First-principles data

Formula	Symmetry	Method	Result
ScPt2Al2	P21/m	DFT-r2SCAN	average Bader charge of Sc 1.69 e; average Bader charge of Pt -2.76 e; average Bader charge of Al 1.92 e
calcite-type zinc carbonate	-	DFT-r2SCAN	me* 0.71 m0
Ta₂Te₄O₁₃	P-1, triclinic	DFT-r2SCAN	average Bader charge of Ta 3.09 e; average Bader charge of Te 2.47 e; average Bader charge of O -1.23 e
Zr₆FeBr₁₄	Cmce, orthorhombic	r2SCAN+rVV10	E_form -1.52 eV per atom
Ti3Rh2Si3	Cmcm	DFT-r2SCAN	perceptual lightness L* 78; CIE a* -2; b* 4; CIELAB chroma 5
KSrFeBr5	C2/c	r2SCAN+U+rVV10	conduction-band density-of-states effective mass 17 m0; CB effective density of states at 300 K 1.8e+21 cm^-3; E(next same-spin CB) − E(lowest CB) 0.00 eV; mh* 22 m0; hole density-of-states effective mass 11 m0; effective density of states at the valence band edge at 300 K 9.2e+20 cm^-3
HfMgSc₂As₄	P2/m, monoclinic	DFT-r2SCAN	mean ε2 over 800–2500 nm (interband only, no Drude term) 9.8
HfTi2Ni2Pd2As4	Pm	DFT-r2SCAN	Hf 5d orbital occupancy per atom 3.1; centroid of the occupied Hf 5d PDOS (EF = 0) -3.28 eV; Ti 3d orbital occupancy per atom 2.9; centroid of the occupied Ti 3d PDOS (EF = 0) -2.39 eV; Ni 3d orbital occupancy per atom 8.9; centroid of the occupied Ni 3d PDOS (EF = 0) -2.44 eV
Bi₄ZnAg₃Ba₂	P-4m2, tetragonal	r2SCAN+rVV10	real part of the dielectric constant at a wavelength of 633 nm 8.1; ε″(633 nm) 17
C₁₅H₁₂O₄	P2₁, monoclinic	r2SCAN+rVV10	average QTAIM atomic volume of C 9.7 Å3; average QTAIM atomic volume of H 5.8 Å3; average QTAIM atomic volume of O 16.4 Å3
Y₃CeTl₄Se₈	R-3m, rhombohedral	r2SCAN+rVV10	NN Y–Se separation 2.88 Å; NN Ce–Se separation 2.95 Å; NN Tl–Se separation 3.25 Å
Al₂GaAg₅	Immm, orthorhombic	DFT-r2SCAN	interband imaginary permittivity ε″ at 3 eV 6.7; interband imaginary permittivity ε″ at 5 eV 3.4